Compound & Case & Functional & Remark & Result \\
\hline
gaseous RhH2F & name: fluorodihydridorhodium & binary-encounter-Bethe (BEB) theory on G0W0 levels//ωB97X-D3(BJ) & not checked against measurements; a species has a lower, rearranged form & peak electron-impact total ionization cross section (TICS) 8.36 Å²; incident electron energy at maximum ionization cross section 86 eV \\
gaseous Hf(OMe)2 & name: dimethoxohafnium & binary-encounter-Bethe (BEB) theory on G0W0 levels//ωB97X-D3(BJ) & not checked against measurements & peak electron-impact total ionization cross section (TICS) 15.5 Å²; incident electron energy at maximum ionization cross section 70 eV \\
gaseous SeCl(NCO) & name: chloro(isocyanato)selenium & binary-encounter-Bethe (BEB) theory on G0W0 levels//ωB97X-D3(BJ) & this method missed its lab check & peak electron-impact total ionization cross section (TICS) 11.7 Å² \\
gaseous Si(NMe2)2(OMe) & name: bis(dimethylamido)(methoxo)silicon & binary-encounter-Bethe (BEB) theory on Hartree-Fock orbitals with an ωB97M-V threshold & this method missed its lab check & peak electron-impact total ionization cross section (TICS) 22.5 Å² \\
gaseous RuO3F2 & name: difluorotrioxoruthenium & binary-encounter-Bethe (BEB) theory on G0W0 levels//ωB97X-D3(BJ) & not checked against measurements; spin-contaminated & peak electron-impact total ionization cross section (TICS) 10.9 Å²; incident electron energy at maximum ionization cross section 108 eV \\
gaseous GeMe3(NSi2H6) & name: (disilylamino)trimethylgermane & binary-encounter-Bethe (BEB) theory on Hartree-Fock orbitals with an ωB97M-V threshold & this method missed its lab check & peak electron-impact total ionization cross section (TICS) 21.7 Å² \\
gaseous PHMe & name: hydrido(methyl)phosphorus & binary-encounter-Bethe (BEB) theory on G0W0 levels//ωB97X-D3(BJ) & this method missed its lab check & peak electron-impact total ionization cross section (TICS) 7.59 Å² \\
gaseous SBr & name: sulfur monobromide & binary-encounter-Bethe (BEB) theory on G0W0 levels//ωB97X-D3(BJ) & this method missed its lab check & peak electron-impact total ionization cross section (TICS) 8.07 Å² \\
gaseous ClF4 & name: chlorine tetrafluoride & binary-encounter-Bethe (BEB) theory on G0W0 levels//ωB97X-D3(BJ) & this method missed its lab check & peak electron-impact total ionization cross section (TICS) 7.92 Å² \\
gaseous AlH3(NEtMe2) & name: (ethyldimethylamine)trihydridoaluminium (DMEAA) & binary-encounter-Bethe (BEB) theory on Hartree-Fock orbitals with an ωB97M-V threshold & this method missed its lab check & peak electron-impact total ionization cross section (TICS) 16.9 Å² \\
gaseous Rh(SiH3)(CO)2 & name: dicarbonyl(silyl)rhodium & binary-encounter-Bethe (BEB) theory on G0W0 levels//ωB97X-D3(BJ) & not checked against measurements & peak electron-impact total ionization cross section (TICS) 17.5 Å²; incident electron energy at maximum ionization cross section 76 eV \\
gaseous Co(MeCp) & name: (methylcyclopentadienyl)cobalt & binary-encounter-Bethe (BEB) theory on G0W0 levels//ωB97X-D3(BJ) & not checked against measurements & peak electron-impact total ionization cross section (TICS) 20.4 Å²; incident electron energy at maximum ionization cross section 78 eV \\
gaseous WO2(NEtMe)2 & name: bis(ethylmethylamido)dioxotungsten & binary-encounter-Bethe (BEB) theory on G0W0 levels//ωB97X-D3(BJ) & not checked against measurements & peak electron-impact total ionization cross section (TICS) 30.2 Å²; incident electron energy at maximum ionization cross section 78 eV \\
gaseous Mo(vinyl)F5 & name: pentafluoro(vinyl)molybdenum & binary-encounter-Bethe (BEB) theory on G0W0 levels//ωB97X-D3(BJ) & not checked against measurements & peak electron-impact total ionization cross section (TICS) 14.8 Å²; incident electron energy at maximum ionization cross section 102 eV \\
gaseous SiCl3(NiPr2) & name: trichloro(diisopropylamino)silane & binary-encounter-Bethe (BEB) theory on Hartree-Fock orbitals with an ωB97M-V threshold & this method missed its lab check & peak electron-impact total ionization cross section (TICS) 28.6 Å² \\
gaseous ReI & name: rhenium monoiodide & binary-encounter-Bethe (BEB) theory on G0W0 levels//ωB97X-D3(BJ) & not checked against measurements; a ground state's spin is unsure & peak electron-impact total ionization cross section (TICS) 12.2 Å²; incident electron energy at maximum ionization cross section 54 eV \\
gaseous WHCl5 & name: pentachlorohydridotungsten & binary-encounter-Bethe (BEB) theory on G0W0 levels//ωB97X-D3(BJ) & not checked against measurements & peak electron-impact total ionization cross section (TICS) 22.5 Å²; incident electron energy at maximum ionization cross section 68 eV \\
gaseous Si(GeH3)(NMe2)3 & name: tris(dimethylamino)(germyl)silane & binary-encounter-Bethe (BEB) theory on Hartree-Fock orbitals with an ωB97M-V threshold & this method missed its lab check & peak electron-impact total ionization cross section (TICS) 30.1 Å² \\
gaseous TaCl(NH2) & name: amidochlorotantalum & binary-encounter-Bethe (BEB) theory on G0W0 levels//ωB97X-D3(BJ) & not checked against measurements; a ground state's spin is unsure; spin-contaminated & peak electron-impact total ionization cross section (TICS) 12.6 Å²; incident electron energy at maximum ionization cross section 63 eV \\
gaseous CCl & name: chloromethylidyne radical & binary-encounter-Bethe (BEB) theory on G0W0 levels//ωB97X-D3(BJ) & this method missed its lab check & peak electron-impact total ionization cross section (TICS) 5.17 Å² \\
gaseous TaBr & name: tantalum monobromide & binary-encounter-Bethe (BEB) theory on G0W0 levels//ωB97X-D3(BJ) & not checked against measurements; a ground state's spin is unsure & peak electron-impact total ionization cross section (TICS) 11.5 Å²; incident electron energy at maximum ionization cross section 53 eV \\
gaseous AlMe2(CH2Ph) & name: (benzyl)dimethylaluminium & binary-encounter-Bethe (BEB) theory on G0W0 levels//ωB97X-D3(BJ) & this method missed its lab check & peak electron-impact total ionization cross section (TICS) 27.1 Å² \\
gaseous Si(O)Me & name: methyloxosilicon & binary-encounter-Bethe (BEB) theory on Hartree-Fock orbitals with an ωB97M-V threshold & this method missed its lab check & peak electron-impact total ionization cross section (TICS) 7.27 Å² \\
gaseous GeH2(OH) & name: dihydrido(hydroxo)germanium & binary-encounter-Bethe (BEB) theory on Hartree-Fock orbitals with an ωB97M-V threshold & this method missed its lab check & peak electron-impact total ionization cross section (TICS) 5.87 Å² \\